When strontium cerium oxide (Sr2Ce2O5) (space group Cmcm) is calculated with r2SCAN, the formation energy is -3.32 eV per atom.

When Mg3Se2S (space group P63/mmc) is calculated with r2SCAN, the formation energy is -1.50 eV per atom.

When scandium hafnium nitride (Sc2HfN3) (space group P-3m1) is calculated with r2SCAN, the formation energy is -2.13 eV per atom.

We ran r2SCANh on copper titanium telluride (Cu4TiTe4) (space group P-43m) and found that its formation energy is -0.40 eV per atom.

When TlTaF8 (space group Fmm2) is calculated with r2SCAN+rVV10, the formation energy is -2.92 eV per atom.

We ran LDA on Zr7W2Ge2C8 (space group P63/mmc) and found that its formation energy is -0.68 eV per atom.

We ran r2SCAN+rVV10 on sodium thallium fluoride (NaTlF4) (space group P3) and found that its formation energy is -2.42 eV per atom.

When calcium manganese oxide (CaMn2O4) (space group Pbcm) is calculated with r2SCAN+U, the formation energy is -2.47 eV per atom.